At the GGA-PBEsol level, InB4Sb5(100) (space group Imm2, no. 44) (7.5 Å film) shows a surface energy per unit area of 0.8 J/m².
At the r2SCAN+rVV10 level, CrHfSi(010) (space group Pnma, no. 62) (3.4 Å film) (remark: doubtful: it includes the strain energy of another functional's geometry) shows a surface energy per unit area of 2.7 J/m².
According to r2SCAN+rVV10, the (0001) surface of Ir3Rh (space group P63/mmc) (6.6 Å film) (remark: doubtful: it includes the strain energy of another functional's geometry) has a surface energy per unit area of 2.9 J/m².
At the GGA-PBEsol level, Al2BaS4(100) (space group P4/nbm, no. 125) (11.5 Å film) shows a surface energy per unit area of 0.3 J/m².
At the GGA-PBEsol level, Hf2BN(001) (space group Cmcm, no. 63) (9.5 Å film) shows a surface energy per unit area of 2.9 J/m².
At the HISS level, MoTi(100) (space group Pmmn, no. 59) (8.9 Å film) (remark: doubtful: it includes the strain energy of another functional's geometry) shows a surface energy per unit area of 2.6 J/m².
At the SCAN+rVV10 level, SnPdS(001) (space group P213, no. 198) (6.1 Å film) (remark: doubtful: it includes the strain energy of another functional's geometry) shows a surface energy per unit area of 0.9 J/m².
At the GGA-PBEsol level, TaCaNO2(100) (space group I4/mcm, no. 140) (5.4 Å film) shows a surface energy per unit area of 1.2 J/m².
At the LDA level, Cu2NiIr(110) (space group P4mm, no. 99) (3.7 Å film) (remark: doubtful: it includes the strain energy of another functional's geometry) shows a surface energy per unit area of 3.1 J/m².
According to mBEEF, the (110) surface of MnFe3Co (space group Imm2) (6.0 Å film) (remark: doubtful: it includes the strain energy of another functional's geometry) has a surface energy per unit area of 1.9 J/m².
At the PET-OMat-S (machine-learned potential) level, the (100) surface of CdZn2Te3 (space group Cmc21) (13.1 Å film) shows a surface energy per unit area of 0.2 J/m².
According to LDA, Rb2Te5(001) (space group C2/m, no. 12) (15.3 Å film) (remark: doubtful: it includes the strain energy of another functional's geometry) has a surface energy per unit area of 0.3 J/m².
At the r²SCAN level, the (110) surface of VO2 (space group I4/m) (14.1 Å film) shows a surface energy per unit area of 0.4 J/m².
At the HSE12s level, AuPd5(010) (space group C2/m, no. 12) (8.3 Å film) (remark: doubtful: it includes the strain energy of another functional's geometry) shows a surface energy per unit area of 1.4 J/m².
According to GGA-PBEsol, RuNb2(11-20) (space group P-3m1, no. 164) (4.5 Å film) has a surface energy per unit area of 2.5 J/m².
According to LDA, MnAgO2(100) (space group C2/m, no. 12) (10.7 Å film) (remark: not the ground state; doubtful: it includes the strain energy of another functional's geometry) has a surface energy per unit area of 0.5 J/m².
At the r2SCAN+D3(BJ) level, Y2Ba2Ge2O(100) (space group I4/mmm, no. 139) (4.6 Å film) (remark: doubtful: it includes the strain energy of another functional's geometry) shows a surface energy per unit area of 0.9 J/m².
At the HISS level, Cu2Ni7La3(100) (space group C2/m, no. 12) (4.1 Å film) (remark: doubtful: it includes the strain energy of another functional's geometry) shows a surface energy per unit area of 1.2 J/m².
At the r²SCAN level, Ca2SrO3(10-10) (space group P-3m1, no. 164) (6.0 Å film) shows a surface energy per unit area of 2.0 J/m².
At the r²SCAN level, the (100) surface of KRh2P2 (space group I4/mmm) (3.9 Å film) shows a surface energy per unit area of 1.1 J/m².
At the HSE06 level, Heusler AlCo2Nb(110) (4.2 Å film) (remark: doubtful: it includes the strain energy of another functional's geometry) shows a surface energy per unit area of 2.6 J/m².
According to mBEEF, the (311) surface of MoCr (space group Fd-3m) (5.4 Å film) (remark: doubtful: it includes the strain energy of another functional's geometry) has a surface energy per unit area of 3.3 J/m².
At the GGA-PBEsol level, B19 IrW(110) (5.9 Å film) shows a surface energy per unit area of 3.7 J/m².
According to HSE06, Fe2Ge(001) (space group I4/mmm, no. 139) (11.6 Å film) (remark: doubtful: it includes the strain energy of another functional's geometry) has a surface energy per unit area of 2.3 J/m².
At the r²SCAN level, InY2N(001) (space group Cmcm, no. 63) (12.0 Å film) shows a surface energy per unit area of 1.0 J/m².
At the SevenNet-l3i5 (machine-learned potential) level, the (100) surface of BaAgSn (space group P4/nmm) (7.3 Å film) shows a surface energy per unit area of 0.4 J/m².
According to HISS, AlB2N2P(100) (space group I-4m2, no. 119) (5.9 Å film) (remark: doubtful: it includes the strain energy of another functional's geometry) has a surface energy per unit area of 1.1 J/m².
At the LDA level, YKO2(11-20) (space group P63/mmc, no. 194) (5.1 Å film) (remark: doubtful: it includes the strain energy of another functional's geometry) shows a surface energy per unit area of 1.4 J/m².
At the GGA-PBEsol level, NiIr3(110) (space group P4/mmm, no. 123) (7.6 Å film) shows a surface energy per unit area of 3.2 J/m².
At the vdW-DF-cx level, Bi2ScS4Cl(010) (space group C2/m, no. 12) (5.9 Å film) (remark: doubtful: it includes the strain energy of another functional's geometry) shows a surface energy per unit area of 1.0 J/m².
At the SG4 level, WSc(101) (space group P4/nmm, no. 129) (11.8 Å film) (remark: doubtful: it includes the strain energy of another functional's geometry) shows a surface energy per unit area of 2.2 J/m².
According to r2SCAN+D3(BJ)-ATM, the (001) surface of Y2SnTe4 (space group C2/m) (13.5 Å film) (remark: doubtful: it includes the strain energy of another functional's geometry) has a surface energy per unit area of 1.0 J/m².